La2Ag in I4/mmm was studied in r2SCAN, where its plasma frequency equals 3.90 eV, its rms Fermi velocity equals 4.27 ×10⁵ m/s, its resistivity times mean free path equals 15.3 ×10⁻¹⁶ Ω m², its lowest plasma frequency equals 3.26 eV, its highest plasma frequency equals 4.18 eV and its resistivity times mean free path along best axis equals 13.1 ×10⁻¹⁶ Ω m².
Within r2SCAN+rVV10, SrLa2P in R3m is found to have a plasma frequency of 1.35 eV, a rms Fermi velocity of 3.00 ×10⁵ m/s, a resistivity times mean free path of 83.4 ×10⁻¹⁶ Ω m², a lowest plasma frequency of 1.31 eV, a highest plasma frequency of 1.37 eV and a resistivity times mean free path along best axis of 82.3 ×10⁻¹⁶ Ω m².
Ba2AuBi2 in C2/m was studied in r2SCAN+rVV10, where its plasma frequency equals 1.30 eV, its rms Fermi velocity equals 5.64 ×10⁵ m/s, its resistivity times mean free path equals 168 ×10⁻¹⁶ Ω m², its lowest plasma frequency equals 0.55 eV, its highest plasma frequency equals 1.80 eV and its resistivity times mean free path along best axis equals 91.1 ×10⁻¹⁶ Ω m².
Within r2SCAN, ZrNb2 in I4/mmm is found to have a plasma frequency of 5.44 eV, a rms Fermi velocity of 4.06 ×10⁵ m/s, a resistivity times mean free path of 7.26 ×10⁻¹⁶ Ω m², a lowest plasma frequency of 4.48 eV, a highest plasma frequency of 5.86 eV and a resistivity times mean free path along best axis of 6.34 ×10⁻¹⁶ Ω m².
Ti4GaSn in C2/m was studied in r2SCAN, where its plasma frequency equals 3.07 eV, its rms Fermi velocity equals 3.36 ×10⁵ m/s, its resistivity times mean free path equals 19.2 ×10⁻¹⁶ Ω m², its lowest plasma frequency equals 1.75 eV, its highest plasma frequency equals 4.31 eV and its resistivity times mean free path along best axis equals 10.9 ×10⁻¹⁶ Ω m².
Within r2SCAN, Ca2Zn5In in Cmcm is found to have a plasma frequency of 4.11 eV, a rms Fermi velocity of 5.08 ×10⁵ m/s, a resistivity times mean free path of 16.4 ×10⁻¹⁶ Ω m², a lowest plasma frequency of 3.05 eV, a highest plasma frequency of 4.97 eV and a resistivity times mean free path along best axis of 12.0 ×10⁻¹⁶ Ω m².
Ta2NiB3 in Fmmm was studied in r2SCAN, where its plasma frequency equals 3.25 eV, its rms Fermi velocity equals 5.21 ×10⁵ m/s, its resistivity times mean free path equals 25.3 ×10⁻¹⁶ Ω m², its lowest plasma frequency equals 2.94 eV, its highest plasma frequency equals 3.63 eV and its resistivity times mean free path along best axis equals 21.3 ×10⁻¹⁶ Ω m².
Pd5AuBi in P4/mmm was studied in r2SCAN, where its plasma frequency equals 5.37 eV, its rms Fermi velocity equals 5.93 ×10⁵ m/s, its resistivity times mean free path equals 11.7 ×10⁻¹⁶ Ω m², its lowest plasma frequency equals 5.06 eV, its highest plasma frequency equals 5.95 eV and its resistivity times mean free path along best axis equals 10.1 ×10⁻¹⁶ Ω m².
Sc3NbSn2C2 in P3m1 was studied in r2SCAN, where its plasma frequency equals 3.64 eV, its rms Fermi velocity equals 3.73 ×10⁵ m/s, its resistivity times mean free path equals 17.1 ×10⁻¹⁶ Ω m², its lowest plasma frequency equals 1.63 eV, its highest plasma frequency equals 4.31 eV and its resistivity times mean free path along best axis equals 12.9 ×10⁻¹⁶ Ω m².
ThRuIn in C2/m was studied in r2SCAN, where its plasma frequency equals 2.83 eV, its rms Fermi velocity equals 4.14 ×10⁵ m/s, its resistivity times mean free path equals 27.7 ×10⁻¹⁶ Ω m², its lowest plasma frequency equals 2.49 eV, its highest plasma frequency equals 3.33 eV and its resistivity times mean free path along best axis equals 21.1 ×10⁻¹⁶ Ω m².
Within r2SCAN, Au3In2Sn2 in C2/m is found to have a plasma frequency of 6.57 eV, a rms Fermi velocity of 10.6 ×10⁵ m/s, a resistivity times mean free path of 12.7 ×10⁻¹⁶ Ω m², a lowest plasma frequency of 5.22 eV, a highest plasma frequency of 7.18 eV and a resistivity times mean free path along best axis of 10.9 ×10⁻¹⁶ Ω m².
Within r2SCAN, YHfPd6 in P4/mmm is found to have a plasma frequency of 4.02 eV, a rms Fermi velocity of 7.12 ×10⁵ m/s, a resistivity times mean free path of 23.6 ×10⁻¹⁶ Ω m², a lowest plasma frequency of 4.01 eV, a highest plasma frequency of 4.03 eV and a resistivity times mean free path along best axis of 22.5 ×10⁻¹⁶ Ω m².